Computed values

## rhombohedral LiCoO₂(101̄4) on top of trigonal CuScS₂(112̄0)
r²SCAN+rVV10 results
work of separation (WoS): 0.95 J/m²
shortest interatomic distance across the interface: 2.06 Å
interface dipole potential step ΔV: -0.91 eV

## film of Ir(111) on N-terminated Ta₂N(0001)
r²SCAN+rVV10 results
interfacial spacing d: 1.64 Å